Task: estimate the DFT (PBE) result for orthorhombic Ca2SnO4 (No. 55) (at the lattice parameters of Ca2PbO4).
Answer: me* 0.36 m_0

Task: estimate the DFT (PBEsol) result for Ge3Hf3N8 (P-6) (+2% biaxial strain in the (0001) plane).
Answer: atomic volume 15.0 Å³ per atom

Q: What does r²SCAN0 give for monoclinic CaMgCl4 (No. 12) (ε = +2% along [010], all other strain components zero)?
A: The calculated lowest direct bandgap is 7.526 eV.

Q: What does PET-OMat-S (machine-learned potential) give for tetragonal AgPdSn (No. 139)?
A: The atomic volume is 19.3 Å³ per atom.

Task: estimate the DFT (PBEsol) result for a sheet of TeMoO6 (strained +4.5% along both in-plane axes) (remark: doubtful).
Answer: shortest Te nearest-neighbour distance 1.765 angstrom and maximum distance from Te to its first-shell neighbors 2.112 angstrom

Q: What does LDA (VWN) give for AuVO2 (R-3m) (spins ferromagnetic)?
A: The DOS within ~0.4 eV of EF is 0.564 states/eV per atom, the spin polarisation near the Fermi level is 38.61 % and the maximum atom-resolved spin moment is 0.763 μB.

Task: estimate the SCAN result for rhombohedral YScTe2 (No. 166) (remark: doubtful: it includes the strain energy of another functional's geometry).
Answer: formation energy from the elements -1.32 eV per atom

Q: What does DFT-LDA give for AlInPAs (R3m) (+0.8% biaxial strain in the (11-20) plane)?
A: The hole effective mass (harmonic mean over directions) is 0.177 m_0 and the mean in-plane stress σ∥ (positive = tensile) is 1.151 GPa.

Q: What does HSE06+D3(BJ) give for RbNaPb2Cl6 (P4/mmm) (at 6 GPa)?
A: The calculated lowest direct bandgap is 2.819 eV.

Q: What does WC give for TiNb2Mo3N6 (P3m1)?
A: The DOS within ~0.4 eV of EF is 0.429 states/eV per atom.

Q: What does EAM (force field) give for tetragonal Fe4CoNi5 (No. 123)?
A: The lowest zone-centre optic mode frequency (negative when imaginary) is 64.14 cm⁻¹.

Q: What does DFT (PBEsol) give for orthorhombic ordered W0.75Mo0.25O3 (No. 25) (ε_[001] = +3%, uniaxial)?
A: The maximum distance from Mo to its first-shell neighbors is 1.890 angstrom and the average transverse strain is -0.469 %.

Task: estimate the WC result for trigonal Si5C3Ge2 (No. 156).
Answer: formation energy from the elements 0.12 eV per atom

Q: What does r2SCAN meta-GGA give for tetragonal HfZr2NbO8 (No. 115) (under an applied pressure of 4 GPa) (remark: doubtful)?
A: The DOS within ~0.4 eV of EF is 0.248 states/eV per atom.

Task: estimate the DFT (PBE) result for monoclinic ordered In0.75Ga0.25P0.5As0.5 (No. 8) (+0.8% (010) biaxial strain).
Answer: maximum distance from As to its first-shell neighbors 2.679 angstrom and εzz (z normal to the (010) plane) -0.490 %

Q: What does HSE06@PBE give for a sheet of WMoS4?
A: The VBM depth below vacuum is 6.02 eV.